Simulation summary

BiVO4 (C2), (100) surface, 12.6 Å film by r²SCAN → calculated band gap Eg 3.2 eV
orthorhombic Sn₂Ge₃C (Imm2, no. 44), (100) surface, slab thickness = 3.9 Å by GGA-PBEsol → calculated band gap Eg 0.6 eV
ZrTaSn2Se8 (P2/m), sheet, 1 layer by r²SCAN → calculated band gap Eg 0.0 eV
rhombohedral NiAg₂Cu₄ intermetallic (R3m, no. 160), (11-20) surface, slab thickness = 6.6 Å by HSEsol → calculated band gap Eg 0.0 eV